First-principles data

| compound | case | method | remark | core-level O 1s binding-energy shift (relative to its element's mean in the defect-free film) [eV] |
|---|---|---|---|---|
| amorphous In-Zn oxide (In:Zn = 1:2) | O atom (neighbours Zn at 1.97 Å (which has 4 O), Zn at 1.97 Å (5 O), In at 2.16 Å (5 O), In at 2.21 Å (5 O); 3.61 Å from the defect) at an O vacancy (charge +2; the missing O was bonded to 2 In and 2 Zn; nearest metals Zn at 2.1 Å, Zn at 2.3 Å, In at 2.4 Å, In at 2.4 Å and Zn at 2.8 Å) | r2SCAN ΔSCF | not checked against measurements; a learned potential made the glass; includes a lasting rearrangement of the glass; without the cell's charged background, about 0.2 eV higher per unit of positive charge | -0.10 |